DFT results

## CH3CH2O* on hfac-precovered Rh(111) (1.3 hfac/nm²), 1.57 nm² cell, hfac: hexafluoroacetylacetonate
rev-vdW-DF2 results
nearest-neighbour O_ads–Rh_surf distance: 2.11 Å
C–H bond length in the adsorbate: 1.10 Å
C-C bond length of the adsorbed species: 1.51 Å
C–O bond length in the adsorbate: 1.45 Å